Simulation summary

[r2SCAN + one-dimensional multiphonon theory with HSE06 coupling] monoclinic hafnium oxide in P2_1/c, Ni_Hf center, net magnetization 1 μB (q = -1), 2 μB (q = -2) (remark: the spin is unsure; the host also self-traps holes; from an extrapolated curve; near or past the s-wave limit, so it only shows fast capture; depends on where the coupling is taken; such values missed their lab check badly, and real capture can be far faster): direct multiphonon capture cross-section at 300 K (hole capture at charge -2) = 6.4e-14 cm²
[optB88-vdW//r2SCAN+rVV10] clean TiN(100) surface, reaction MoO2Cl2 → MoO2Cl* + Cl* at a full inhibitor layer of butyltrihydroxysilane (bound by Si(nBu)(OH)3 → SiC4H11O3* + ½ H2; 5.6 per nm²), supercell area of 1.78 nm² (remark: not checked against measurements; from a constrained structure, not a true saddle; its electronic state is in doubt): transition-state energy (relative to the separated reactants) = 5.25 eV, activation barrier (from the adsorbed state) = 5.70 eV, shift of the transition-state energy by the inhibitor (inhibited less uninhibited surface, each at its best site) = 8.73 eV